Within r²SCAN on HSE06 geometries, a Sc_{Si} center in alpha-quartz SiO₂ (charge 0, spin 1/2, about C1 symmetry, nucleus: Si with 4 O at 1.59 to 1.67 Å, 1.67 Å from the atom with the most spin) (remark: HSE06, which gave the structure, may spread the hole too far; the isotropic part lacks core polarization) is found to have an isotropic hyperfine constant a(²⁹Si) of 31.2 MHz and a ²⁹Si anisotropic HFCC A_aniso (A∥ = A_iso + 2A_aniso) of -0.67 MHz.
Within HSE06 on r²SCAN geometries, an O atom (bonded to 1 In and 2 Ga; 2.86 Å from the defect) at interstitial H (charge -1; as H on metal; nearest metals Zn at 1.7 Å, Ga at 1.7 Å, Ga at 3.1 Å, In at 3.4 Å and In at 3.4 Å) in amorphous InGaZnO4 (remark: such values missed their lab check; a learned potential made the glass; usually not the lowest form at this charge; includes a lasting rearrangement of the glass) is found to have a ¹⁷O QCC (C_Q) of -3.68 MHz.